gaseous GaMe3(NHMe2) (name: (dimethylamine)trimethylgallium) was studied in ωB97X-D3(BJ), where its Hirshfeld charge on the Ga atom equals 0.38 e, its Hirshfeld charge on each methyl ligand equals -0.22 e and its Hirshfeld charge on the dimethylamine ligand equals 0.29 e.
Tetrakis(dimethylamido)titanium adsorbed on a full inhibitor layer of butanethiol (bound by BuSH + OH* → C4H9S* + H2O; 2.7 per nm²), less one molecule per cell, on amorphous TiO2 with 4.1×10¹⁴ OH/cm² (1.46 nm² periodic slab model) was studied in transition-state theory on HSE06-D3(BJ)//r2SCAN+rVV10 (remark: not checked against measurements; one patch of a glass that a learned potential made; with estimated vibrations), where its Arrhenius activation energy of molecular desorption (250 °C) equals 1.57 eV, its log10 of the rate constant of molecular desorption in s⁻¹ (150 °C) equals 2.0, its log10 of the rate constant of molecular desorption in s⁻¹ (250 °C) equals 5.6 and its log10 of the rate constant of molecular desorption in s⁻¹ (350 °C) equals 8.0.
Within DFT (PBEsol), the band of the Ga-O stretch of OH2 bonded to Ga (mixed with the torsion of OH bonded to Ga; 3 modes per cell) on GaN(0001) with OH and H2O coadsorbed in a 3:1 ratio and occupying all top-layer Ga sites (slab model with a cell area of 1.0 nm²) (remark: the slab has an unscreened polarization field) is found to have a mean length of the stretching bonds of 1.927 Å.
Interstitial nickel in c-BN (q = +2, spin state 2S = 2) was studied in HSE06 hybrid DFT, where its on-site force constant of Ni (in any direction) equals 45.5 eV/Å².
An O atom (bonded to 3 Ge at 1.85 to 1.95 Å; 1.9 Å from the defect's centre; 1.0 Å into the Ge from the interface) at a Ge dangling bond (backed by two O and one Ge) (charge +1; 0.2 Å into the amorphous GeO2 from the interface) in a stack of GeO2-covered Ge(001) (model #2) was studied in PBEsol ΔSCF on HSE06 geometries (remark: atoms' shifts narrowly missed their lab check; one small model of the interface; includes this model's interface dipole), where its core-level O 1s binding-energy shift (relative to the mean line inside the amorphous GeO2 without the defect) equals 0.21 eV, its initial-state part of the O 1s shift (relative to the mean line inside the amorphous GeO2 without the defect) equals 1.34 eV and its final-state (screening) part of the O 1s shift (relative to the mean line inside the amorphous GeO2 without the defect) equals -1.13 eV.
An O atom (bonded to 1 In and 3 Zn; 3.35 Å from the defect) at an O vacancy (charge 0; the missing O was bonded to 2 Ga and 1 Zn; nearest metals Ga at 1.6 Å, Ga at 1.7 Å, Zn at 1.8 Å, Ga at 3.7 Å and Zn at 3.9 Å) in a-InGaZnO (In:Ga:Zn = 1:3:2) was studied in HSE06 on r2SCAN geometries (remark: such values missed their lab check; a learned potential made the glass; the sign means little, as η is near 1), where its quadrupole coupling C_Q of ¹⁷O equals -2.77 MHz.
Within r2SCAN-D4/SMD//B3LYP-D4 with 12 explicit outer waters, the acid dissociation [Si(C4H4O6)(OH)3]⁻ ⇌ [Si(C4H3O6)(OH)3]²⁻ + H⁺ in aqueous solution (ligand, in any protonation state: L-tartrate) (remark: the same calculation in ωB97M-V/SMD missed its lab check; the method's mean absolute error on like measurements is 2.6 log units) is found to have a pKa at 25 °C of -1.2.
the gas-phase reaction Hf(CH3O)3Cp + Si(OH)(NH2)3 → Hf(OSi(NH2)3)(CH3O)2Cp + CH3OH (second reactant: a molecular model of a silanol on nitride; surface modeled: silicon nitride) was studied in transition-state theory with Eckart tunneling on PW6B95-D3(BJ)//ωB97X-D3(BJ) (remark: not checked against measurements; overstated, as the saddle lies below the reactants), where its log10 of the rate constant in cm³ molecule⁻¹ s⁻¹ (100 °C, high-pressure limit) equals -14.1, its log10 of the rate constant in cm³ molecule⁻¹ s⁻¹ (200 °C, high-pressure limit) equals -14.8, its log10 of the rate constant in cm³ molecule⁻¹ s⁻¹ (300 °C, high-pressure limit) equals -15.2 and its log10 of the rate constant in cm³ molecule⁻¹ s⁻¹ (400 °C, high-pressure limit) equals -15.5.
Methylsilane adsorbed on Si0.5Ge0.5(100)-2×1 surface with one chlorine atom bonded to each end of every dimer (1.22 nm² periodic slab, gas held at 10 Pa) was studied in transition-state theory on optB88-vdW//r2SCAN+rVV10 (remark: not checked against measurements; one random arrangement of the alloy), where its log10 of the equilibrium fractional coverage by the intact molecule, ignoring reactions (250 °C) equals -8.4.
the gas-phase reaction [Cu(NEt2)]2 → 2 Cu(NEt2) was studied in CCSD(T)//PBE0-D3(BJ) (remark: not checked against measurements), where its dissociation enthalpy at 298 K equals 272.3 kJ/mol.
An O atom (bonded to 1 Ga and 3 Zn; 2.54 Å from the defect) at interstitial H (charge +1; as a hydroxyl; nearest metals Ga at 2.5 Å, Zn at 2.6 Å, Zn at 2.6 Å, Ga at 2.7 Å and In at 2.7 Å) in amorphous In-Ga-Zn oxide (In:Ga:Zn = 1:1:2) was studied in r2SCAN meta-GGA (remark: not checked against measurements; a learned potential made the glass; without the cell's charged background, about 0.2 eV higher per unit of positive charge; with the core hole its sign may differ), where its initial-state O 1s binding-energy shift (relative to its element's mean in the defect-free film) equals 0.42 eV and its initial-state O 1s binding-energy shift (relative to the same atom without the defect) equals 0.13 eV.
gaseous ScCp2(NMe2) was studied in PBE0-D3(BJ), where its shortest Sc-C distance (centre to ligand) equals 2.473 Å, its longest Sc-C distance (centre to ligand) equals 2.505 Å, its Sc-N distance (centre to ligand) equals 2.038 Å, its intrinsic atomic orbital charge on the central Sc equals 1.30 e and its Bader charge on the central Sc equals 1.86 e.